Computed values

tetragonal Ba₄GeS₅ in I4, at 2 GPa by r²SCAN (remark: without LO-TO splitting) -> highest phonon wavenumber at q = 0 (without LO–TO splitting) 302 cm-1